Simulation summary

At the B3LYP-D4/C-PCM with no outer waters level, aqueous [Al(CHO2)(H2O)5]²⁺ (octahedral, singlet, ligand bound by 1 carboxyl O; ligand, in any protonation state: formate) shows a bond length from Al to the ligand's carboxyl O of 1.855 Å, a shortest bond length from Al to water of 1.892 Å and a longest bond length from Al to water of 1.934 Å.